Computed values

formula; space group; case; functional; remark; result
In1 N2 Y1; P3m1, trigonal; -; revTPSS; -; relative energy vs. P-3m1 ordering -6.519 meV per atom
Mo2 N3 Nb1; P-6m2, hexagonal; -; GGA-PBE; doubtful: it includes the strain energy of another functional's geometry; relative energy vs. P-3m1 ordering 1.925 meV per atom
Ge1 Se8 Sn3; C2/m, monoclinic; -; PBE+D3(BJ); -; relative energy vs. P-3m1 ordering -0.036 meV per atom
Mg2ZnO3; P63/mmc; -; rigid-ion Morse (force field); -; relative energy vs. P-3m1 ordering 0.728 meV per atom
TiNbAlC; P-6m2; P-6m2 order with 33% unlike pairs; revPBE; doubtful: it includes the strain energy of another functional's geometry; relative energy vs. P-3m1 ordering -22.64 meV per atom
Cr1 N2 Ti1; P3m1, trigonal; -; rSCAN; doubtful: it includes the strain energy of another functional's geometry; relative energy vs. P-3m1 ordering -7.643 meV per atom
Mg1 O2 Zn1; R-3m, rhombohedral; -; GGA-PBEsol; -; relative energy vs. P-3m1 ordering -3.267 meV per atom
Mo2 N3 Zr1; P-6m2, hexagonal; -; RPBE; doubtful: it includes the strain energy of another functional's geometry; relative energy vs. P-3m1 ordering 2.238 meV per atom
Mo2 N3 W1; P63/mmc, hexagonal; -; r²SCAN; doubtful: it includes the strain energy of another functional's geometry; relative energy vs. P-3m1 ordering -0.302 meV per atom
Cu2InScO4; P312; -; GGA-PBE; -; "relative energy vs. P-3m1 ordering 17.53 meV per atom; reciprocal of the direction-averaged inverse hole effective mass 3.038 m_0"
Li1 Sb1 Te2; C2, monoclinic; -; HSE; doubtful: it includes the strain energy of another functional's geometry; relative energy vs. P-3m1 ordering 17.45 meV per atom
Al1 C1 Ta1 Zr1; P-6m2, hexagonal; -; GGA-PBEsol; doubtful: it includes the strain energy of another functional's geometry; relative energy vs. P-3m1 ordering -36.64 meV per atom
ZrMo3N4; P-6m2; P3m1 order with 6% unlike pairs; AM05; doubtful: it includes the strain energy of another functional's geometry; relative energy vs. P-3m1 ordering 23.22 meV per atom
Ca1 Cl4 Mg1; C2/m, monoclinic; C2/m order with 67% unlike pairs; HSE; doubtful: it includes the strain energy of another functional's geometry; relative energy vs. P-3m1 ordering -17.96 meV per atom
Ta3CN2; P-6m2; -; MACE-MPA-0 (machine-learned potential); -; relative energy vs. P-3m1 ordering -12.32 meV per atom
Al1 Cu2 Ga1 O4; P-31m, trigonal; -; GGA-PBEsol; -; relative energy vs. P-3m1 ordering -2.747 meV per atom
C1 N1 Zr2; P3m1, trigonal; -; PET-OMAD-S (machine-learned potential); -; relative energy vs. P-3m1 ordering -22.96 meV per atom
Al2 S1 Se1; P63mc, hexagonal; -; PBE+D4; -; relative energy vs. P-3m1 ordering 0.214 meV per atom
Cr1 Mo3 N4; P-6m2, hexagonal; P3m1 order with 6% unlike pairs; r²SCAN; doubtful: it includes the strain energy of another functional's geometry; relative energy vs. P-3m1 ordering 1.301 meV per atom
Hf1 Nb3 S8; P2/m, monoclinic; -; DFT-LDA; doubtful: it includes the strain energy of another functional's geometry; relative energy vs. P-3m1 ordering 1.038 meV per atom
HfNbAlC; P-6m2; P-6m2 order with 0% unlike pairs; GGA-PBE; doubtful; relative energy vs. P-3m1 ordering 4.017 meV per atom